Simulation summary

bcc W(110) / 1 atomic plane of bcc Mo(110) / bcc W(110) junction, listed from the bottom up, strained by up to 0.4%, close-packed rows parallel
functional: r2SCAN
remark: an idealized interface
interlayer spacing (between the Mo and the upper W): 2.23 Å
shortest Mo-W distance (between the Mo and the upper W): 2.74 Å

reaction Sc(Me-amd)Cp2(g) + 3 Al(C2H5)3(g) → Al3Sc(s) + 12/5 CpH(g) + 9 C2H4(g) + 2 HCN(g) + 29/5 H2(g), Me-amd: N,N'-dimethylacetamidinate
functional: r2SCAN+rVV10//rev-vdW-DF2
remark: this method missed its lab check, putting depositions too far uphill
electronic reaction energy: 16.04 eV
reaction free energy with each gas at 1 bar (200 °C): 4.63 eV
reaction free energy with each gas at 1 bar (300 °C): 2.63 eV
reaction free energy with each gas at 1 bar (400 °C): 0.65 eV

the aqueous cleavage of the Si-N bond of Si(NH2)2(OH)-NHSiH3 (a cluster model of silicon nitride) by water (helped by HF), 3 further explicit waters, etchant at 1 mol/L, associative path
functional: ωB97M-V/SMD//B3LYP-D4
remark: this method missed its lab check
Gibbs energy of the fourth transition state relative to the separated reactants (Si-N breaks, 25 °C): -8.8 kJ/mol
Gibbs energy of the product complex relative to the separated reactants (25 °C): -76.3 kJ/mol

otherwise H-covered Ge(001)-2×1, with its top layer of Si, cell's unreacted Si-H bonds (14, held in place) around the step Cl* + H* → HCl(g) (with both atoms from the first of two neighbouring top atoms that aren't dimerised (SiH-Cl and SiH-H); each site atom also has an outer H), 2.6 nm² cell
functional: PBEsol Born charges
remark: not checked against measurements; rough, from few k-points
summed infrared intensity of their stretches (before the step, field normal to the surface): 201 km/mol

adsorbed P2 on Al-terminated Al3Ti(110)
functional: rev-vdW-DF2
remark: this method missed its lab check
formation energy (against PH3(g) and H2(g)): -2.17 eV

amorphous In-Ga-Zn oxide (In:Ga:Zn = 1:2:1), In atom (neighbours O at 2.07, 2.08, 2.28 and 2.40 Å; H at 1.81 Å; nearest metal Ga at 3.05 Å; 1.81 Å from the defect) at an O vacancy holding one H (charge +1; as H on metal; the missing O was bonded to 3 In and 1 Ga; nearest metals In at 1.9 Å, In at 2.5 Å, In at 2.6 Å, Ga at 2.7 Å and Zn at 3.0 Å)
functional: r2SCAN
remark: not checked against measurements; a learned potential made the glass; includes a lasting rearrangement of the glass; without the cell's charged background, about 0.2 eV higher per unit of positive charge; with the core hole its sign may differ
initial-state In 1s binding-energy shift (relative to its element's mean in the defect-free film): 0.41 eV
initial-state In 1s binding-energy shift (relative to the same atom without the defect): 0.17 eV

a-InGaZnO (In:Ga:Zn = 1:1:2), O atom (bonded to 3 In and 1 Zn; 3.07 Å from the defect) at an O vacancy holding one H (charge +1; as H on metal; the missing O was bonded to 1 In and 2 Zn; nearest metals Zn at 1.8 Å, Zn at 1.9 Å, In at 2.8 Å, Zn at 2.8 Å and Zn at 3.3 Å)
functional: r2SCAN
remark: not checked against measurements; a learned potential made the glass; without the cell's charged background, about 0.2 eV higher per unit of positive charge; with the core hole its sign may differ
initial-state O 1s binding-energy shift (relative to its element's mean in the defect-free film): 0.23 eV
initial-state O 1s binding-energy shift (relative to the same atom without the defect): 0.38 eV

gas-phase reaction Te(OtBu)2 → Te(OH)(OtBu) + Me2C=CH2
functional: transition-state theory on PBE0-D3(BJ)
remark: not checked against measurements
log10 of the high-pressure rate constant in s⁻¹ (200 °C): -9.0
log10 of the high-pressure rate constant in s⁻¹ (300 °C): -4.9
log10 of the high-pressure rate constant in s⁻¹ (400 °C): -2.0

O interstitial in amorphous Ga2O3, at a site where it rests at charge 0 as a peroxide ion, with O bonded to Ga at 1.88 Å, Ga at 2.15 Å, and O bonded to Ga at 1.98 Å, Ga at 2.08 Å
functional: HISS
remark: a learned potential made the glass; not checked against measurements, and a related check on crystals missed; a single hole may be bound too weakly; one site in one model
effective correlation energy U: -0.89 eV

gaseous IrCl4⁻, triplet, anion of: iridium tetrachloride
functional: B2GP-PLYP-D3(BJ)//ωB97X-D3(BJ)
remark: the singlet is spin-contaminated, so the true gap is probably about twice this
electronic energy of the singlet relative to the triplet: 0.30 eV

hexagonal titanium [P63/mmc], randomly distributed Si_Ti substitutional defects, 12.0 per 100 lattice sites
functional: PBEsol
typical distance from Si to the nearest Si: 2.99 Å
typical distance from Si to the nearest Ti: 2.66 Å
typical distance from Ti to the nearest Ti: 2.73 Å

Pca2₁ ZrO2 with 3.12% Ba on cation sites, compensated by vacancies on 1.56% of O sites, (001) film at +2% biaxial strain, one quasi-random Zr31BaO63 cell, uniform polarization reversal through the tetragonal structure
functional: r2SCAN+rVV10
remark: the tetragonal structure is no minimum here, so the path may pass by others
mean travel of the anions relative to the cations: 0.462 Å
effective charge of an anion over its travel: -1.89 e